r2SCAN+rVV10 predicts that clean adatom/rest-atom reconstructed Si(111)-(2×2) after uptake of 7.8 HF/nm² (periodic surface cell, 1.53 nm² in area) (remark: a rebuilt layer, which a real surface needn't reach; this method missed its lab check on level shifts) has an E_VBM − E_vac for the upper half of the slab of -6.15 eV and a LUMO level of the upper half of the slab relative to vacuum of -4.79 eV.

harmonic transition-state theory on optB88-vdW//rev-vdW-DF2 gives the reaction Ti(N(CH3)2)3Cp(NH)* → Ti(N(CH3)2)3(Cp)* + NH* on N/Ti-terminated TiN(100) (remark: the same calculation in rev-vdW-DF2 missed its lab check on barriers; a much lower path may exist) a log10(k_f/s⁻¹) at 200 °C of -3.5, a log10(k_f/s⁻¹) at 300 °C of 0.0, a log10(k_f/s⁻¹) at 400 °C of 2.4 and a log10 of the reverse rate constant in s⁻¹ at 300 °C, per site at unit coverages of 5.6.

transition-state theory on r2SCAN+rVV10 gives a single Cu atom adsorbed on Au(111) at a biaxial strain of −1.5% (remark: not checked against measurements) a hop frequency per pathway in the easiest direction at 25 °C of 3.5e+10 s⁻¹ and a hop frequency per pathway in the easiest direction at 100 °C of 8.2e+10 s⁻¹.

DFT-r2SCAN gives an O atom (bonded to 3 Ga at 1.88 to 1.93 Å) in a-Ga-Zn-O (cation ratio Ga:Zn = 2:1) (no defects, quench #5) (remark: such values missed their lab check; a learned potential made the glass) a ¹⁷O quadrupolar coupling constant C_Q of 6.26 MHz and a η_Q of 0.23.

DFT-PBEsol predicts that the band of the C-C stretch of CH bonded to two C and Ru (mixed with the bend of CH bonded to two C and Ru; the higher in wavenumber of 2 such; 2 modes per cell) at the reacting site before the step O-Ru(C5H5)* + H2O + H2O → O-Ru(OH)* + CpH + H2O (earlier: RuCp2 binds at O-H and loses Cp as CpH) on α-cristobalite SiO2(101) surface with 4.9 single silanol groups per nm² (computational cell 1.6 nm² in area) (remark: not checked against measurements) has an out-of-plane IR intensity per cell of 0.4 km/mol.

DFT-r2SCAN gives amorphous Al2O3 with one added Ta atom (for q = +1, averaged over cells with only the lowest-energy site of each counted) (remark: a learned potential made the glass) a net spin moment of 1.5 μB.

optB88-vdW//rev-vdW-DF2 predicts that Al(CH3)3* on Cl-precovered Mo(110), 5.3 Cl nm⁻² (slab area 1.12 × 10⁻¹⁴ cm² per cell) (remark: the same calculation in rev-vdW-DF2 missed its lab check on clean surfaces; an adsorbed state may be short-lived) has an adsorption energy ΔE_ads (exothermic negative) of -1.10 eV and a shift in adsorption energy vs. the clean surface (positive if weaker) of 0.67 eV.

rev-vdW-DF2//r2SCAN+rVV10 predicts that WF6 on chlorine-treated α-Al2O3(0001) with 5.1/nm² terminal Cl and 5.1/nm² bridging OH (coverage 0.73 per nm², reacted: WF6Cl (with Cl from the surface, on Al)) (remark: not checked against measurements; other products may be lower) has a reactive adsorption energy relative to the gas-phase molecule (negative = exothermic) of -0.28 eV.

r2SCAN+rVV10//rev-vdW-DF2 gives MoF5* scission to MoF4* + F* on Si-terminated Mo3Si (110) precovered by 14.8 F nm⁻² (slab area 1.35 × 10⁻¹⁴ cm² per cell) (remark: the same calculation in rev-vdW-DF2 missed its lab check on clean surfaces' barriers; the surface itself rearranges; an adsorbed state may be short-lived; the layer has a lower arrangement that the search missed; the layer rearranges into a higher form than its reference, and a lower one may exist; may include a further rebuilding of the surface; only an estimate, as no saddle converged) a reaction barrier measured from the adsorbed reactant of 1.41 eV.

r2SCAN+rVV10 predicts that the band of the rock of CH3 bonded to N (the 2nd highest in wavenumber of 3 such; one mode per cell) at the reacting site after the step N-Hf(NH2)(NMe2)2* + NH3 → N-Hf(NH2)2(NMe2)* + HNMe2 (earlier: Hf(NMe2)4 binds at N-H and loses NMe2 as HNMe2, then NH3 replaces the grafted group's NMe2 with NH2, releasing HNMe2) on β-Si3N4(0001) with 6.0 NH2/nm² and 6.0 NH/nm² (computational cell 1.5 nm² in area) (remark: not checked against measurements; the product may have lower forms) has an out-of-plane IR intensity per cell of 2.0 km/mol.

DFT-r2SCAN predicts that W migration by the interstitial mechanism in cubic Y2O3 (Ia-3) (path: the lowest for long-range travel, charge +2) (remark: the supercell may bias an open shell's anisotropy; not checked against measurements) has an activation energy for migration under hydrostatic strain, volume change -1.5% of 2.496 eV, an activation energy for migration under hydrostatic strain, volume change +1.5% of 2.348 eV, a diffusion barrier with -2% equibiaxial strain applied in the (001) plane (most favourable orientation) of 2.392 eV, a diffusion barrier with +2% equibiaxial strain applied in the (001) plane (most favourable orientation) of 2.176 eV, a diffusion barrier for the most favourable orientation under uniaxial [110] loading, strain -1% of 2.373 eV and a diffusion barrier for the most favourable orientation under uniaxial [110] loading, strain +1% of 2.323 eV.

RPBE on r2SCAN geometries gives substitutional Nb on the Ru site in amorphous Ru80P20 (site average) (remark: not checked against measurements; a learned potential made the glass; sites were chosen for an easy hop of the host's atom) an energy gained on bringing a Ru vacancy from far away to a neighbouring site of 0.19 eV and a migration barrier into a neighboring Ru vacancy of 0.43 eV.

DD-PBE0 on HSE06 geometries gives Sc on Al's site next to interstitial N in wurtzite AlN (P63mc) (charge 0, spin 1/2, about Cs symmetry, nucleus: Sc with 6 N at 2.03 to 2.78 Å, part of the defect, 2.08 Å from the atom with the most spin) (remark: transition-metal guests' couplings missed their lab check) an isotropic ⁴⁵Sc hyperfine coupling constant A_iso of -12.7 MHz and a b(⁴⁵Sc) (where A_∥ = a + 2b) of 0.92 MHz.

DFT-HSE06 predicts that a Ni-for-Al substitution (NiAl) in ordered AlSb0.5As0.5 (P-4m2) (ordered phase of the alloy) (remark: this method missed its lab check) has a maximum stable charge state of 0.00 e and a minimum stable charge q_min of -1 e.

PBEsol on HSE06 geometries gives Zr on Hf's site next to Zr on Hf's site in monoclinic HfO2 (P21/c) (charge -1, spin 1/2, about C1 symmetry) a total spin population on the Hf atoms of 0.20 electrons, a total spin population on the O atoms of 0.34 electrons and a total spin population on the Zr atoms of 0.46 electrons.

rev-vdW-DF2 predicts that the reaction Al(MeCp)Cl* → AlCl* + (MeCp)* on Al-terminated D023-ZrAl3(110) has an Al-C bond length in the transition state (breaking bond) of 2.51 Å, an absolute value of the transition-state imaginary frequency, frozen slab of 46 cm^-1, a total net Bader charge of the adsorbed species in the TS geometry of -0.85 e and an E_ZPE(TS) − E_ZPE(IS) of -0.03 eV.

HISS predicts that C on O's site in bixbyite In2O3 (Ia-3) (net spin 0 μB at charge +6 and 1 μB at charge +5) (remark: it has rearranged away from the named sites; one charge is never the lowest (negative U); an unsure charge correction; the host also self-traps holes; such values missed their lab check) has a vertical photoluminescence energy for hole capture at charge +5 of 1.29 eV.

rev-vdW-DF2 gives the band of the symmetric C-H stretch of CH3 bonded to N (one mode per cell) at the reacting site after the step SiMe3(NMe2) → SiMe3* + NMe2* on bare (-111) surface of monoclinic ZrO2 (computational cell 1.3 nm² in area) (remark: not checked against measurements; the product may have lower forms) an out-of-plane IR intensity per cell of 13 km/mol.

binary-encounter-Bethe (BEB) theory on Hartree-Fock orbitals with an ωB97M-V threshold predicts that gaseous SiH3(OAc) (name: (acetato)silane) (remark: this method missed its lab check) has a maximum total electron-impact ionization cross section of 10.5 Å².

DFT-r2SCAN gives an O atom (bonded to 4 In; 3.15 Å from the defect) at an O vacancy holding one H (charge -1; as H on metal; the missing O was bonded to 3 In and 1 Zn; nearest metals In at 2.0 Å, Zn at 2.2 Å, In at 2.3 Å, In at 2.3 Å and Ga at 3.0 Å) in amorphous In-Ga-Zn-O (In:Ga:Zn = 3:1:1) (remark: not checked against measurements; a learned potential made the glass; it may ionize in a larger cell; metals trap two of the electrons, and in HSE06 such forms are almost never as stable as charge +1; includes a lasting rearrangement of the glass; without the cell's charged background, about 0.2 eV higher per unit of positive charge; with the core hole its sign may differ) an initial-state O 1s core-level binding energy shift relative to the O average in the defect-free film of 0.27 eV and an O 1s BE shift (initial state only, same atom, defective minus pristine) of -0.02 eV.

DFT-r2SCAN predicts that a Zn atom (neighbours O at 1.88, 1.94 and 1.96 Å; nearest metal Zn at 2.86 Å; 1.74 Å from the defect) at an O vacancy with one H 4.0 Å away (charge 0; as H on metal; the missing O was bonded to 4 Zn; the metals nearest to the vacant site are Zn at 1.7 Å, Zn at 1.9 Å, Zn at 2.0 Å, In at 2.5 Å and Zn at 3.2 Å) in amorphous In-Ga-Zn-O (In:Ga:Zn = 5:1:6) (remark: a learned potential made the glass; it may ionize in a larger cell; this form is never the stable one in HSE06) has an atomic s spin population ρ_s in the PAW sphere of 0.028 electrons, a p component of the local spin magnetization in the PAW sphere of 0.033 electrons and a d spin density integrated over the atom's PAW sphere of 0.011 electrons.

LAK on r2SCAN geometries gives cubic BN (F-43m) with Mg on 3.12% of the B sites (2.7×10²¹ cm⁻³) (periodic array of neutral dopants, at the undoped r2SCAN lattice, no spin-orbit coupling) (remark: not checked against measurements; its carriers are neither clearly free nor bound; the valence band edge is ill-defined) a theoretical mean energy of the minority-spin in-gap impurity band above the valence band maximum of 0.17 eV, a theoretical lower edge of the spin-down (minority) in-gap impurity band relative to E_V of 0.06 eV, a theoretical energy from the top of the valence band to the top of the minority-spin impurity band within the bandgap of 0.36 eV, an in-gap impurity band (IB) occupancy for minority spin of 53 %, a weight of the minority-spin in-gap impurity states on the Mg site of 5 % and a degree of localisation of the minority-spin in-gap impurity band on the atoms neighbouring Mg of 41 %.

DFT (LDA) predicts that HfO2 + 6.25 at.% La (cation basis), orthorhombic Pbca, antipolar, with 1.56% of O sites empty to balance the dopant charge (ε_xx = ε_yy = -3% referred to the polar phase's (111) plane, this phase's own lowest-energy orientation, one SQS realization, Hf30La2O63) (remark: not checked against measurements) has an energy above the polar Pca2_1 film of -4.7 meV per formula unit.

r2SCAN with a full core hole gives an O atom (of a hydroxyl; neighbours In at 2.18 Å (which has 6 O), Ga at 2.24 Å (6 O), In at 2.25 Å (6 O); H at 0.979 Å; 0.98 Å from the defect) at interstitial H (charge +1; as a hydroxyl; nearest metals Ga at 2.6 Å, In at 2.7 Å, In at 2.8 Å, In at 2.8 Å and Ga at 3.1 Å) in a-In-Ga-O (cation ratio In:Ga = 2:1) (remark: such values missed their lab check; a learned potential made the glass) a shift in the O K-edge absorption threshold with respect to the same atom without the defect of 2.38 eV and an O K-edge XAS centroid shift vs. the same atom in the defect-free structure of 0.81 eV.

rev-vdW-DF2 gives solid Re(C7H15O2)O3 (C7H15O2 has SMILES COC(C)(C)C(C)(C)[O-]) (molecular crystal, space group Pbca, Z = 8) (remark: this method missed its lab check on differences between like compounds; this functional's sublimation energies depend on the pseudopotentials) a ΔE_sub (static, no vibrations) of 111.5 kJ mol⁻¹, an enthalpy of sublimation at 298 K, estimated as the static sublimation energy minus 2RT of 106.6 kJ mol⁻¹, an intermolecular cohesive energy (molecules fixed in their crystal conformation) of 116.8 kJ mol⁻¹ and a molecular relaxation energy (gas-phase minimum minus isolated molecule at its crystal geometry) of -5.3 kJ mol⁻¹.

DFT-r2SCAN gives a near-interface Ga dangling bond (three N neighbours) with an extra S, SiO2 on polar-face GaN (in the GaN, 0.7 Å away from interface 1 with SiO2, gallium face (0001)) (remark: one site in one model; a lower structure may be missing; the passivant also bonds to other atoms; the same calculation in HSE06 missed its lab check) a (+1/-1) charge transition level above the VBM of GaN of 1.30 eV.

r2SCAN+rVV10 on rev-vdW-DF2 geometries predicts that an ordered monolayer of the thiol C6H6S (R-SH → RS* + ½ H2, R = phenyl) on bare Ti(0001) substrate (3.37 molecules/nm², 1 per cell) (remark: not checked against measurements; r2SCAN+rVV10's magnetism here may be an artefact; a ring has leant over, and binds through its carbons; without spin, though the layer may be magnetic) has a monolayer formation energy per molecule from the uncoated substrate and the vapor (negative values favorable) of -4.03 eV.

harmonic transition-state theory on optB88-vdW//rev-vdW-DF2 gives the surface reaction CF(a) → C(a) + F(a) on the Ir(100) facet (remark: the same calculation in rev-vdW-DF2 missed its lab check on barriers) a log10(k_f/s⁻¹) at 200 °C of -0.3, a log10(k_f/s⁻¹) at 300 °C of 2.1, a log10(k_f/s⁻¹) at 400 °C of 3.7 and a log10 of the reverse rate constant in s⁻¹ at 300 °C, per site at unit coverages of 1.5.

harmonic transition-state theory on r2SCAN+rVV10//rev-vdW-DF2 gives the reaction Al(N(CH3)2)* → Al* + N(CH3)2* on Al/Cu-terminated θ-CuAl2(101) (remark: the same calculation in rev-vdW-DF2 missed its lab check on barriers) a log10(k_f/s⁻¹) at 200 °C of 6.0, a log10(k_f/s⁻¹) at 300 °C of 7.2, a log10(k_f/s⁻¹) at 400 °C of 8.1 and a log10 of the reverse rate constant in s⁻¹ at 300 °C, per site at unit coverages of 6.3.

rev-vdW-DF2 with HSE06 band edges gives K at an interstitial site (K(i)) in stibnite Sb2S3 (Pnma) (Δμ_i = 0 for all elements, relative to the elemental phases) (remark: a lower state may be missing; not converged with the cell's size; not checked against measurements) a defect formation energy at mid-gap of -0.86 eV and a q minimizing the formation energy E_f(q) at E_F = E_g/2 above the VBM of 1 e.

rev-vdW-DF2 predicts that the decomposition of chemisorbed or physisorbed Hf(NH)F3 to surface-bound HfNF3 and H on Hf/N-terminated HfN(100) (remark: this method puts whole depositions too far uphill) has a ΔE_r (each adsorbed species calculated separately) of 0.25 eV.

LAK on r2SCAN geometries predicts that an H atom (neighbours Zn at 1.71 Å (which has 3 O), In at 1.87 Å (4 O); nearest O at 2.49 and 2.50 Å) at interstitial H (charge -1; as H on metal; nearest metals Zn at 1.7 Å, In at 1.9 Å, Zn at 2.7 Å, Zn at 2.8 Å and Zn at 3.0 Å) in a-In-Zn-O (cation ratio In:Zn = 1:5) (remark: such values missed their lab check, which had only other elements; a learned potential made the glass; usually not the lowest form at this charge; includes a lasting rearrangement of the glass) has a ²H quadrupole coupling C_Q (eQV_zz/h) of 0.063 MHz and a η_Q of 0.26.